| Formula | System | Theory | Remark | Vertical charge transition level above the VBM, charge +3 to +2 [eV] | +3 → +2 charge transition level below the conduction band bottom, atoms fixed in the relaxed structure of charge state +3 [eV] | Vertical charge transition level above the VBM, charge +2 to +1 [eV] | +2 → +1 charge transition level below the conduction band bottom, atoms fixed in the relaxed structure of charge state +2 [eV] | Vertical charge transition level above the VBM, charge +1 to +2 [eV] | +1 → +2 charge transition level below the conduction band bottom, atoms fixed in the relaxed structure of charge state +1 [eV] |
|---|---|---|---|---|---|---|---|---|---|
| amorphous Al₂O₃ | Os_Al, mean over sites | HSE06 | this method missed its lab check; a learned potential made the glass | 1.63 | 3.83 | 2.96 | 2.50 | 0.43 | 5.03 |